First-principles data

Ta$_{2}$O$_{5}$ (space group Cmmm, orthorhombic), +4.5% uniaxial deformation along [001], cell otherwise fixed; PET-OMat-S+D3(BJ) (machine-learned potential); strain energy per atom 54.87 meV atom⁻¹; σ (uniaxial, tension positive) 26.00 GPa